Calculated properties

compound & system & method & remark & result \\
\hline
amorphous In-Ga-Zn-O (In:Ga:Zn = 2:3:1) & O atom (bonded to 2 In and 1 Ga; 3.72 Å from the defect) at an O vacancy (charge +2; the missing O was bonded to 2 Ga and 1 Zn; nearest metals Ga at 1.7 Å, Ga at 2.3 Å, Zn at 2.5 Å, Ga at 3.4 Å and Zn at 3.7 Å) & r2SCAN & such values missed their lab check; a learned potential made the glass; includes a lasting rearrangement of the glass & quadrupole coupling C_Q of ¹⁷O 4.83 MHz; field-gradient asymmetry η 0.38 \\
amorphous Ga-Zn oxide (Ga:Zn = 1:2) & O atom (bonded to 3 Ga; 2.93 Å from the defect) at an O vacancy holding one H (charge +1; as H on metal; the missing O was bonded to 2 Ga and 1 Zn; nearest metals Zn at 1.9 Å, Ga at 2.0 Å, Ga at 2.4 Å, Zn at 3.2 Å and Ga at 3.3 Å) & LAK on r2SCAN geometries & such values missed their lab check; a learned potential made the glass & quadrupole coupling C_Q of ¹⁷O 4.59 MHz \\
amorphous In-Ga-Zn oxide (In:Ga:Zn = 1:4:1) & O atom (bonded to 1 In and 2 Ga at 1.82 to 2.10 Å), defect-free, quenched sample 6 & r2SCAN with semicore states & such values missed their lab check; a learned potential made the glass & quadrupole coupling C_Q of ¹⁷O 5.64 MHz \\
a-Ga-Zn-O (cation ratio Ga:Zn = 5:1) & O atom (bonded to 3 Ga at 1.88 to 1.96 Å), defect-free, quenched sample 5 & LAK on r2SCAN geometries & such values missed their lab check; a learned potential made the glass & quadrupole coupling C_Q of ¹⁷O 5.40 MHz \\
amorphous In-Ga-Zn-O (In:Ga:Zn = 2:1:3) & O atom (bonded to 3 In and 1 Zn; 2.96 Å from the defect) at an O vacancy (charge 0; the missing O was bonded to 1 Ga and 2 Zn; nearest metals Ga at 1.4 Å, Zn at 1.5 Å, Zn at 2.1 Å, Zn at 3.1 Å and In at 3.5 Å) & LAK on r2SCAN geometries & such values missed their lab check; a learned potential made the glass; the sign means little, as η is near 1 & quadrupole coupling C_Q of ¹⁷O 2.87 MHz \\
a-In-Ga-O (cation ratio In:Ga = 1:1) & O atom (bonded to 2 In and 2 Ga; 3.87 Å from the defect) at an O vacancy holding two H (charge 0; as two H on metals; the missing O was bonded to 3 In and 1 Ga; nearest metals In at 1.9 Å, In at 2.1 Å, Ga at 2.4 Å, In at 2.5 Å and In at 3.9 Å) & r2SCAN & such values missed their lab check; a learned potential made the glass; the sign means little, as η is near 1 & quadrupole coupling C_Q of ¹⁷O -2.23 MHz; field-gradient asymmetry η 0.95 \\
amorphous In-Zn oxide (In:Zn = 5:1) & O atom (bonded to 3 In at 2.00 to 2.12 Å), defect-free, quenched sample 4 & LAK on r2SCAN geometries & such values missed their lab check; a learned potential made the glass & quadrupole coupling C_Q of ¹⁷O 3.89 MHz \\
a-In-Ga-O (cation ratio In:Ga = 1:2) & O atom (bonded to 1 In and 2 Ga at 1.82 to 2.30 Å), defect-free, quenched sample 3 & r2SCAN with semicore states & such values missed their lab check; a learned potential made the glass & quadrupole coupling C_Q of ¹⁷O 2.53 MHz \\